Calculated properties

* the reaction CH2CH(CH2)NH2* → CH2CH(CH2)NH* + H* on Al-terminated NiAl(100): rev-vdW-DF2 (remark: this method missed its lab check) E<sub>TS</sub> − E<sub>IS</sub>, with the adsorbed reactant as initial state 1.23 eV
* adsorbate-free Al (111) facet, C atom (in C2H6Al; bonded to 3 H and Al; one of 2 alike) of the adsorbed product of the step AlHMe2 → AlMe2* + H*, θ = 0.91 nm⁻²: RPBE ΔSCF on r2SCAN+rVV10 geometries (remark: its lab check passed, but had no case like this; the product may have lower forms) C 1s core-level binding energy (CLBE, Fermi-level reference, aligned to one measured peak) 283.38 eV
* bare Ir(111), Cl atom (in Cl3W; bonded to W, and to Ir of the surface; one of 2 alike) of the adsorbed product of the step WCl4* → WCl3* + Cl* (earlier: WCl5 dissociates at its bond to Cl), coverage 0.98 per nm²: r2SCAN ΔSCF on r2SCAN+rVV10 geometries (remark: its lab check passed, but had no case like this; the product may have lower forms) Cl 2p3/2 core-level binding energy (CLBE, Fermi-level reference, aligned to one measured peak) 198.74 eV
* reaction Ti(CH3)Cl3* → Ti(CH3)Cl2* + Cl* on Al-terminated γ-TiAl(110) precovered with 8.8 Cl per nm², 1.37 nm² surface supercell: r2SCAN+rVV10//rev-vdW-DF2 (remark: the same calculation in rev-vdW-DF2 missed its lab check on clean surfaces' barriers; the surface itself rearranges; counts from the reactant's rearranged layer; the top may be too high, as its layer is in a higher form than the reactant's; the search may have missed a lower arrangement of the layer; may include a further rebuilding of the surface; the layer is metastable; only an estimate, as no saddle converged; the slab's lower magnetic state isn't used; it binds differently on the clean surface) ΔΔE_TS (covered − clean, each vs. gas phase) 4.11 eV
* MoSi<sub>2</sub> (molybdenum disilicide) [I4/mmm], La diffusion via vacancies, Si sublattice, paired with V_Si, rich limits at the elemental references or the onset of spontaneous vacancy formation, other compounds not considered: optB86b-vdW on r2SCAN geometries (remark: the same calculation in r2SCAN missed its lab check; may not be converged with the cell's size; diffusion in real samples may be far faster) activation energy of diffusion with equilibrium vacancies, Mo-rich 1.14 eV, activation energy of diffusion with equilibrium vacancies, Si-rich 1.82 eV
* amorphous In-Ga-Zn oxide (In:Ga:Zn = 3:2:1), H atom (neighbours Ga at 1.67 Å (which has 4 O), Zn at 1.69 Å (3 O); nearest O at 2.32 and 2.42 Å) at interstitial H (charge -1; as H on metal; nearest metals Ga at 1.7 Å, Zn at 1.7 Å, Ga at 2.4 Å, In at 2.9 Å and In at 2.9 Å): HSE06 on r2SCAN geometries (remark: such values missed their lab check, which had only other elements; a learned potential made the glass; usually not the lowest form at this charge) ²H quadrupolar coupling constant (C_Q) 0.057 MHz, quadrupole asymmetry parameter η 0.76
* clean anatase TiO<sub>2</sub>(101) surface, surface Ti atom (bonded to 5 O, and to O of the adsorbate; 0.8 Å below the adsorbate-free surface's top heavy atom) beside adsorbed atomic O, θ = 0.86 nm⁻²: r2SCAN on r2SCAN+rVV10 geometries ground-state Bader charge of Ti 2.23 e, final-state partial charge on Ti from Bader analysis, including the charge of the core hole 2.02 e
* ordered Ga<sub>0.75</sub>Al<sub>0.25</sub>P [P-43m], point defect K<sub>Ga</sub>, chemically ordered alloy: G₀W₀@r2SCAN + r2SCAN relaxation energies (remark: not converged with the cell's size; not checked against measurements) (-/2-) CTL above the VBM 1.38 eV